BaLaGa3O7 (Cmm2, No. 35) / DFT-r2SCAN (remark: signs depend on the cell's orientation) / piezoelectric modulus d15: -6.9 pC/N / piezoelectric modulus d24: 15.9 pC/N / piezoelectric modulus d31: -1.0 pC/N / piezoelectric modulus d32: 1.6 pC/N / piezoelectric modulus d33: 1.8 pC/N
AgZn2GaS4 (I-42m, No. 121) / DFT-r2SCAN (remark: signs depend on the cell's orientation) / piezoelectric modulus d14: -4.3 pC/N / piezoelectric modulus d36: -2.2 pC/N
Cu2Ga2Te3Se (C2, No. 5) / r2SCAN+rVV10 and r2SCAN (remark: signs depend on the cell's orientation) / piezoelectric modulus d34: -1.2 pC/N / piezoelectric modulus d36: -1.3 pC/N
W2SeS3 (P-6m2, No. 187) / r2SCAN+rVV10 and r2SCAN (remark: signs depend on the cell's orientation) / piezoelectric modulus d22: 0.0 pC/N
B2CS (I-42d) / DFT-r2SCAN (remark: signs depend on the cell's orientation) / piezoelectric modulus d14: 3.5 pC/N / piezoelectric modulus d36: 3.4 pC/N
TiGeO4 (I-4m2, No. 119) / DFT-r2SCAN (remark: signs depend on the cell's orientation) / piezoelectric modulus d15: -2.3 pC/N / piezoelectric modulus d31: -2.8 pC/N
CdGaON (Pca21, No. 29) / DFT-r2SCAN (remark: signs depend on the cell's orientation) / piezoelectric modulus d15: -6.4 pC/N / piezoelectric modulus d24: -8.9 pC/N / piezoelectric modulus d31: -3.9 pC/N / piezoelectric modulus d32: -5.1 pC/N / piezoelectric modulus d33: 9.9 pC/N
Mg4Se3S (R3m, No. 160) / r2SCAN+rVV10 and r2SCAN (remark: signs depend on the cell's orientation) / piezoelectric modulus d15: 5.9 pC/N / piezoelectric modulus d22: -3.9 pC/N / piezoelectric modulus d31: 2.8 pC/N / piezoelectric modulus d33: -5.6 pC/N